Computed values

CaF$_3$Rb [P4/mbm]
functional: r2SCAN+D3(BJ)-ATM
remark: doubtful
harmonic mean of the directional hole effective masses: 4.198 m₀

CaH$_4$Pt, slab model of the (001) surface, about 10 Å thick (on the ordered crystal's own axes), with Cl for the outermost H
functional: TM
electronic DOS in a window of about ±0.2 eV centered on the Fermi energy: 0.265 states/eV per atom

Al$_4$Ru$_5$Ta [P4/mmm], neutral aluminum antisite on the tantalum site (Al$_{\mathrm{Ta}}$), 40-atom cell
functional: PBEsol
electronic DOS in a window of about ±0.4 eV centered on the Fermi energy: 0.618 states/eV per atom

Cd$_2$Te$_5$Zn$_3$ [R3m], neutral zinc antisite on the tellurium site (Zn$_{\mathrm{Te}}$) (site 4 of 5), 40-atom cell
functional: r²SCAN
mean outward relaxation of the nearest neighbours around the defect: 0.010 Å
largest displacement magnitude among host-lattice atoms: 0.388 Å